MnNiSn (No. 194), (11-20) surface, thickness t = 8.6 Å; DFT-PBEsol; calculated electronic band gap: 0.00 eV
Sc2CoAl4Ge2 (No. 139), (100) surface, thickness t = 8.0 Å; HISS (remark: doubtful: it includes the strain energy of another functional's geometry); surface energy per unit area: 1.62 J/m^2
ordered Cs0.5Rb0.5LiMoO4 (No. 143); rSCAN; calculated electronic band gap: 5.13 eV
Hf2BTe (No. 166), neutral tellurium on the boron site (Te(B)), supercell size: 28 atoms; DFT (r2SCAN); avg. 1NN radial relaxation around the defect (+ outward, − inward): 0.345 Å; maximum change in position of a host atom: 0.369 Å
Cu2ZnSnO4 (Pmm2), In substituting for Cu (site 1 of 2), 1 in 8; DFT (LDA); total spin magnetic moment of the cell: 0.000 μ_B; maximum local spin moment: 0.000 μ_B
Ti3Mo2Zn (No. 123), (101) surface, thickness t = 9.0 Å; DFT (r2SCAN) (remark: doubtful: the average over energy may be far from the value at the Fermi level itself, and can even change the other way); electronic DOS in a window of about ±0.2 eV centered on the Fermi energy: 1.037 states/eV per atom
Zr2TiPd3GeSi2 (No. 44); SevenNet-l3i5 (machine-learned potential); Hill-averaged shear modulus G_H: 33.05 GPa; E_VRH: 91.64 GPa; highest Γ-point phonon frequency of the simulation cell: 294.8 cm-1; ΔH_mix relative to Ti3Pd3GeSi2 (Imm2) and Zr3Pd3GeSi2 (Imm2): 8.758 meV per atom; ν_H: 0.386; polycrystalline longitudinal elastic wave velocity v_l: 5.149 km s⁻¹
ordered Mg0.4Cd0.6S0.2Te0.8 (No. 8); vdW-DF2 (remark: doubtful: it includes the strain energy of another functional's geometry); ΔE_f: -0.73 eV atom⁻¹